Computed values

Within r2SCAN+SOC, the (001) face of TiTaMo2 in Cmcm (d_slab = 9.0 Å) is found to have a WF of 4.64 eV.